Simulation summary

We ran PBEsol on HSE06 geometries on the Hf_Y-Hf_Y associate in bixbyite yttrium(III) oxide (charge -1, spin 1/2, on the Y site with 6 O at a mean 2.28 Å and the Y site with 6 O at a mean 2.28 Å, about C1 symmetry, nucleus: Y with 6 O at 2.27 to 2.39 Å, with the most spin) (remark: hardly checked against measurements for such a metal; the orbital term is left out, and may be large; the isotropic part lacks core polarization) and found that its A_iso(⁸⁹Y) is -36.3 MHz and its axial component b of the ⁸⁹Y hyperfine tensor (where A∥ = a + 2b) is -3.54 MHz.
When Y_Al in AlN (aluminium nitride) (charge +1, spin 1/2, about Cs symmetry, nucleus: Y with 5 N at 2.14 to 2.84 Å, part of the defect, 2.21 Å from the atom with the most spin) is calculated with PBEsol on HSE06 geometries (remark: the isotropic part lacks core polarization), the A_iso(⁸⁹Y) is 10.6 MHz and the axial component b of the ⁸⁹Y hyperfine tensor (where A∥ = a + 2b) is -12.0 MHz.
We ran DD-PBE0 on HSE06 geometries on Ti on Hf's site next to Y on Hf's site in HfO2 (Pca21) (charge 0, spin 1/2, about C1 symmetry, nucleus: Y with 7 O at 2.14 to 2.55 Å, part of the defect, 4.67 Å from the atom with the most spin) (remark: hardly checked against measurements for such a metal; a lower, rearranged state exists; the electron may be partly the host's own; the isotropic part lacks core polarization) and found that its A_iso(⁸⁹Y) is -1.53 MHz and its axial component b of the ⁸⁹Y hyperfine tensor (where A∥ = a + 2b) is -1.06 MHz.
When the Y_Ge-Si_Ge associate in alpha-quartz germanium oxide (charge 0, spin 1/2, about C1 symmetry, nucleus: Y with 6 O at 2.04 to 3.06 Å, part of the defect, 2.48 Å from the atom with the most spin) is calculated with PBEsol on HSE06 geometries (remark: a lower, rearranged state exists; the isotropic part lacks core polarization), the A_iso(⁸⁹Y) is 5.61 MHz and the axial component b of the ⁸⁹Y hyperfine tensor (where A∥ = a + 2b) is 0.10 MHz.
When the Y_Hf-N_O associate in HfZrO₄ (hafnium zirconate) (Pc) (polar orthorhombic phase, Hf and Zr in alternate (001) planes, charge +3, spin 1/2, on the O site with 2 Hf and 1 Zr at a mean 2.11 Å, about C1 symmetry, nucleus: Y with 7 O at 2.09 to 2.77 Å and 1 N at 2.34 Å, part of the defect, 2.34 Å from the atom with the most spin) is calculated with r²SCAN on HSE06 geometries (remark: the isotropic part lacks core polarization), the A_iso(⁸⁹Y) is -4.00 MHz and the axial component b of the ⁸⁹Y hyperfine tensor (where A∥ = a + 2b) is -3.32 MHz.